Computed values

Formula	Case	Method	Remark	Dopant or impurity segregation energy, bulk Mo substitutional site as zero (negative if trapped) [eV]
P solute atom at the Σ9 (114) symmetric tilt grain boundary about the [1-10] axis in body-centred cubic Mo	segregation site: most open Mo, boundary area per solute atom = 0.84 nm²	r2SCAN meta-GGA	this method missed its lab check	-0.13